DFT results

formula & symmetry & method & result \\
\hline
orthorhombic LiGdO2 & #62 & DFT (r2SCAN) & average QTAIM charge of Li 0.88 e; average QTAIM charge of Gd 2.10 e; average QTAIM charge of O -1.49 e \\
La5GeSe4 & I4/m & r2SCAN+rVV10 & average QTAIM charge of La 1.57 e; average QTAIM charge of Ge -1.93 e; average QTAIM charge of Se -1.47 e \\
hexagonal Zr4SnC2Te & #187 & DFT (r2SCAN) & average QTAIM charge of Zr 1.65 e; average QTAIM charge of Sn -1.01 e; average QTAIM charge of C -2.22 e; average QTAIM charge of Te -1.14 e \\
monoclinic NaIn2PaSe4 & #10 & r2SCAN+rVV10 & average QTAIM charge of Na 0.85 e; average QTAIM charge of In 0.66 e; average QTAIM charge of Pa 2.10 e; average QTAIM charge of Se -1.06 e \\